First-principles data

[rev-vdW-DF2//r²SCAN+rVV10] a-HfO2 with 6.7 F/nm², reaction HfCl4 → HfCl3* + Cl*, 1.19 nm² supercell (remark: not checked against measurements; one patch of a glass that a learned potential made; the slab has a lower form): reaction energy from the separated reactants to the adsorbed products = -1.43 eV
[optB88-vdW//r²SCAN+rVV10] AlN(0001), with NH2 on three in four of the top Al atoms and NH3 on the rest, carrying the product of Mo(PhEt)2 → Mo(PhEt)* + PhEt, reaction Mo(PhEt)* + H2 → MoH(PhEt·H)*, 1.00 nm² supercell (remark: not checked against measurements; a higher saddle may lie on the way; a lower path may exist; its electronic state is in doubt; the polar slab has an unscreened field; the precursor's own reaction is doubtful; the reference surface relaxed to a lower form): transition-state energy referenced to the reactants at infinite separation = 0.68 eV
[transition-state theory on optB88-vdW//r²SCAN+rVV10] bare W(110), reaction Hf(MeCp)2Me(OMe) → Hf(MeCp)2(OMe)* + Me* (Hf(MeCp)2Me(OMe) = methoxo(methyl)bis(methylcyclopentadienyl)hafnium) at a full inhibitor layer of aniline (bound by aniline → C6H6N* + ½ H2; 2.7 per nm²), 1.48 nm² cell, gas at 10 Pa (remark: not checked against measurements; from a constrained structure, not a true saddle; its electronic state is in doubt; with estimated vibrations): log10(k/s⁻¹) from the adsorbed state at 250 °C = -19.8
[transition-state theory on optB88-vdW//r²SCAN+rVV10] bare cubic TaN(100), distorted, reaction Hf(NMe2)4 → Hf(NMe2)3* + NMe2* (Hf(NMe2)4 = tetrakis(dimethylamido)hafnium) at a full inhibitor layer of ethanol (bound by EtOH → C2H5O* + ½ H2; 7.8 per nm²), less one molecule per cell,, 1.54 nm² cell, gas at 10 Pa (remark: not checked against measurements; a structure isn't fully relaxed; from a constrained structure, not a true saddle; its electronic state is in doubt; the ideal slab's distortion is peculiar to this cell; the inhibitors move aside, over an unknown barrier; with estimated vibrations): log10(k/s⁻¹) from the adsorbed state at 250 °C = -30.2
[rev-vdW-DF2//r²SCAN+rVV10] bare CoSi2(111), ending in a Si-Co-Si trilayer, reaction Hf(NMe2)4 → C8H23HfN4* + H* (by C-H scission; Hf(NMe2)4 = tetrakis(dimethylamido)hafnium) at a full inhibitor layer of butanethiol (bound by BuSH → C4H9S* + H*; 3.6 per nm²), less one molecule per cell,, 1.10 nm² cell (remark: not checked against measurements; other bonds change too): reaction energy from the separated reactants to the adsorbed products = -0.11 eV
[transition-state theory on rev-vdW-DF2//r²SCAN+rVV10] clean (111) facet of Cu, reaction [C5H4N]* + HfCp2Me2 → Me* + [C5H4N]Hf(C5H5)2Me* (HfCp2Me2 = bis(cyclopentadienyl)dimethylhafnium) at a full inhibitor layer of pyridine (bound by pyridine → C5H4N* + ½ H2; 4.7 per nm²), lateral cell area 1.48 nm², under 10 Pa of gas (remark: not checked against measurements; from a constrained structure, not a true saddle; the final products' energy is unknown; with estimated vibrations): log10 of net reaction events per site per second at 150 °C, disregarding competing reactions = -59.1, log10 of net reaction events per site per second at 250 °C, disregarding competing reactions = -48.2, log10 of net reaction events per site per second at 350 °C, disregarding competing reactions = -40.7
[transition-state theory on HSE06-D3(BJ)//r²SCAN+rVV10] β-Si3N4(0001) with 6.0 Si-H and 6.0 NH per nm², bis(cyclopentadienyl)ruthenium adsorbed, 1.50 nm² cell, gas at 10 Pa (remark: not checked against measurements): lg θ_eq for molecular adsorption at 250 °C, with no reactions considered = -6.2
[r²SCAN+rVV10] clean (0001) facet of Ru, reaction Hf(NMe2)4 → C8H23HfN4* + H* (by C-H scission; Hf(NMe2)4 = tetrakis(dimethylamido)hafnium) at a full inhibitor layer of benzenethiol (bound by PhSH → C6H5S* + ½ H2; 1.9 per nm²), 1.57 nm² supercell (remark: the inhibitors move aside, over an unknown barrier): Bader charge of the reacting Ru atom at the transition state = 0.02 e, Bader charge of the reacting C atom at the transition state = 0.71 e, Bader charge of the reacting H atom at the transition state = -0.24 e